Pb2CdSSe2 (I4mm), -1.6% biaxial strain in the (001) plane
functional: rMS-RPBEl
density of states within about 0.2 eV of the Fermi level: 0.045 states/eV per atom

Cd2Zn5Te7 (#160), +0.5% biaxial strain in the (0001) plane
functional: GGA-PBEsol
energy relative to the unstrained cell: 0.318 meV/atom
mean in-plane stress, positive in tension: 0.441 GPa

YHfNO2 (I212121), at 10 GPa
functional: HSE
longest distance from Y to its first shell of neighbours: 2.339 Å
change in volume: -4.560 %

Ca3LaSe4 (#65), -2.25% uniaxial strain along [010]
functional: PET-OMAD-S (machine-learned potential)
energy relative to the unstrained cell: 5.420 meV/atom
uniaxial stress, positive in tension: -3.103 GPa